Nb2CSn MAX phase [P6_3/mmc], C_i× defect, 32 atoms/cell
functional: DFT-PBEsol
density of states N(E) averaged over approximately EF ± 0.4 eV: 0.504 states/eV per atom

ordered PbSi1.5Ge2.5 [Imm2]
functional: DFT (LDA)
density of states N(E) averaged over approximately EF ± 0.4 eV: 0.063 states/eV per atom

Si4 Ta1 Ti1 [F222], v_Ti× defect, 36 atoms/cell
functional: DFT-PBEsol
density of states N(E) averaged over approximately EF ± 0.4 eV: 0.307 states/eV per atom

Ti4ZnSiC2 [P-6m2]
functional: DFT-PBE
density of states N(E) averaged over approximately EF ± 0.4 eV: 0.514 states/eV per atom

S2 Se2 V1 W1 [P-6m2], P_Se defect, substituted fraction x = 1/8
functional: PBE+D3(BJ)
density of states N(E) averaged over approximately EF ± 0.4 eV: 0.370 states/eV per atom
spin polarisation of the electronic states near the Fermi level: 4.49 %
maximum local spin moment: 0.528 Bohr magnetons

ordered HfTa1.5Nb1.5C4 [P1]
functional: DFT-r2SCAN
density of states N(E) averaged over approximately EF ± 0.4 eV: 0.295 states/eV per atom

Ag5Zn8 [I-43m], Cd substituting for Zn (12-fold site), 1 in 16
functional: DFT-PBE
remark: doubtful: the k-mesh, or the interpolation on it, may be too coarse
density of states N(E) averaged over approximately EF ± 0.4 eV: 0.197 states/eV per atom

TaSi4C5 [P3m1], neutral C-on-Si antisite (site 3 of 4), 40-atom cell
functional: DFT-r2SCAN
density of states N(E) averaged over approximately EF ± 0.4 eV: 0.169 states/eV per atom

ordered Zr0.5Ti0.5N [R-3m], v_Zr× defect, 28 atoms/cell
functional: DFT-PBEsol
density of states N(E) averaged over approximately EF ± 0.4 eV: 0.292 states/eV per atom

Fe3Pt4Ni5 [P2/m], neutral Pt vacancy, 24-atom cell
functional: BLYP
density of states N(E) averaged over approximately EF ± 0.4 eV: 0.883 states/eV per atom
spin polarisation of the electronic states near the Fermi level: -51.69 %
net spin magnetisation per cell: 27.47 Bohr magnetons
maximum local spin moment: 3.114 Bohr magnetons

Ni4 Pd3 [R-3m]
functional: DFT-r2SCAN
density of states N(E) averaged over approximately EF ± 0.4 eV: 1.017 states/eV per atom
spin polarisation of the electronic states near the Fermi level: -54.35 %
maximum local spin moment: 1.019 Bohr magnetons

Ge2 Pd6 Si1 [P3], As_Ge defect (9-fold site), substituted fraction x = 1/6
functional: DFT-PBE
density of states N(E) averaged over approximately EF ± 0.4 eV: 0.192 states/eV per atom